Simulation summary

Measurements on Mo (bcc, Im-3m) find a mean surface energy of 2.2 J/m². At the LDA level, a (1 1 0)-oriented Mo surface (Im$\bar{3}$m) (6.7 Å film) (remark: doubtful: it includes the strain energy of another functional's geometry) shows a γ$_{surf}$ of 3.45 J/m². In the lab, ZnS (F-43m) shows a band gap of 3.67 eV (cubic, 298 K). At the PBEsol+D3(BJ)+U level, sphalerite (ZnS) shows a calculated maximum bandgap in the neighbourhood of the Fermi energy of 2.339 eV and a calculated E$_{LUMO}$ − E$_{HOMO}$ of 2.339 eV. At the PBE level, a (1 0 0)-oriented CoGa$_3$ surface (P4$_2$/mnm) (9.4 Å film) shows a DOS near E$_F$ (about ±0.2 eV) of 0.552 states/eV per atom. At the LDA level, a (10$\bar{1}$0)-oriented Ta$_2$Nb$_2$BC surface (P$\bar{3}$m1) (8.1 Å film) shows an avg. NN distance r$_{NN}$ of 2.155 Å, a geometric slab thickness excluding atomic radii of 6.708 Å and a minimum interatomic distance of 2.089 Å. At the PBE level, a (11$\bar{2}$0)-oriented AlHfN$_2$F surface (P$\bar{6}$m2) (6.6 Å film) shows an electron affinity χ of 4.20 eV. At the PBE level, ordered RuSbTe$_{0.5}$S$_{0.5}$ (P2$_1$) shows a calculated band gap E$_g$ of 0.70 eV. At the WC level, a (1 1 0)-oriented zincblende CdS surface (F$\bar{4}$3m) (16.5 Å film) shows a γ$_{surf}$ of 0.48 J/m². At the LDA level, a sheet of Cd3Br4Cl2 (P-1) (1 layer) (remark: doubtful) shows a m$_h$* (harmonic average over directions) of 1.421 m0. According to MEAM (force field), a (1 1 0)-oriented Fe$_3$CoNi$_2$ surface (Pmmm) (6.2 Å film) has a γ$_{surf}$ of 2.01 J/m². According to PBEsol, a Zn substitutional on Ga (Zn$_{Ga}$) (next to 3 As and 1 Sb) in Ga$_3$AsSb$_2$ (P3m1) (1 in 12) has a substitutional energy of 0.30 eV. According to r2SCAN, a (1 1 0)-oriented Cs$_2$MoTlF$_6$ surface (Fm$\bar{3}$m) (6.8 Å film) has an avg. NN distance r$_{NN}$ of 2.272 Å, a geometric slab thickness excluding atomic radii of 5.135 Å and a minimum interatomic distance of 2.010 Å. At the PBE level, a (0 0 1) slab of karrooite (MgTi$_2$O$_5$) (10.1 Å film) shows an ionisation energy of 6.11 eV. According to LDA (VWN), an ultrathin sheet of As (Cmce) (4 layers) has a DOS near E$_F$ (about ±0.2 eV) of 0.083 states/eV per atom. At the PBE+D3 level, an ultrathin sheet of 1T-SnSe$_2$ (5 layers) shows an ionisation energy of 5.81 eV. At the PBEsol level, RhCoNi3 (Imm2) shows a DOS near E$_F$ (about ±0.4 eV) of 1.350 states/eV per atom, a spin polarization ratio near the Fermi energy of -43.48 %, a maximum spin magnetic moment on a single atom of 1.780 μB and a ΔE$_{mix}$ vs. Immm RhCo$_4$ and Immm RhNi$_4$ of -6.653 meV atom⁻¹. According to LDA, a neutral vacancy on the S sublattice (V$_{S}$) (next to 1 Mo and 2 Zr) in ZrMoS$_4$ (Pmma) (24-atom cell, from the pure elements) has a defect formation energy of 2.53 eV. According to MACE-MPA-0 (machine-learned potential), TiNbP$_2$ (Imm2) has a bulk modulus B of 177 GPa. At the HSE06@PBE level, an ultrathin sheet of MgSn$_5$O$_6$ (Pmm2) (2 layers) shows a calculated band gap E$_g$ of 1.51 eV. According to MACE-MPA-0 (machine-learned potential), a (0 0 1)-oriented orthorhombic LaGaO$_3$ surface (11.0 Å film) has a γ$_{surf}$ of 1.10 J/m². As measured, SiO2 (amorphous) has an electron affinity of 0.9 eV (298 K). At the SCAN level, a (0001) slab of quartz (SiO$_2$) (P3$_1$21) (9.2 Å film) shows an electron affinity χ of 4.62 eV. According to PW91, VWMo2Si8 (I-4m2) has a DOS near E$_F$ (about ±0.4 eV) of 0.261 states/eV per atom. At the PBEsol level, a (1 0 0)-oriented CrTaO$_4$ surface (Pmn2$_1$) (7.6 Å film) shows an avg. NN distance r$_{NN}$ of 1.845 Å, a geometric slab thickness excluding atomic radii of 8.727 Å and a minimum interatomic distance of 1.738 Å. According to PBE+D3(BJ), a Cl substitutional on S (Cl$_{S}$) (next to 3 Ta) in TaMoS$_2$Se$_2$ (P3m1) (1 in 8) has a lattice parameter a of 3.286 Å, a c-axis lattice parameter of 12.40 Å, an average distance from the dopant site to its 3 nearest neighbors of 2.554 Å and a change in cell volume per atom of 0.196 %. According to PET-OMAD-S (machine-learned potential), a Ge substitutional on Tl (Ge$_{Tl}$) (site 5 of 5) in Li$_6$CdTl$_5$ (P3m1) (1 in 15) has a substitutional energy of 0.00 eV. According to PET-OMat-S (machine-learned potential), Ag$_2$CuSn (Pmmn) has a volume of 17.9 Å3/atom. According to PBEsol, a (10$\bar{1}$0)-oriented L11 NiCu surface (5.0 Å film) has a magnetic moment per atom of 0.20 μ_B/atom. At the r2SCAN level, a neutral Ag antisite on the Al site (Ag$_{Al}$) (next to 2 Ag and 10 Al) in AgAl$_6$ (C2/m) (28-atom cell, Al-rich) (remark: doubtful: it includes the strain energy of another functional's geometry) shows a defect formation energy of -0.22 eV. According to PBE, the (010) surface of TaNbCN (Cm) (7.5 Å film) has a WF of 4.17 eV. At the HSE06 level, a sheet of GeBi2Te4 (R-3m) (1 layer) shows an electron affinity χ of 4.13 eV. At the PBE level, ordered Ba$_{0.5}$Sr$_{0.5}$FCl (Imma) shows a bulk modulus B of 43 GPa. At the PBE level, the (10-10) surface of Li3Sc2AlAs3I3 (P31m) (6.0 Å film) shows an ionisation energy of 4.96 eV. At the SevenNet-l3i5 (machine-learned potential) level, the (010) surface of Pt2GeSi (P21/m) (3.6 Å film) shows a γ$_{surf}$ of 0.83 J/m².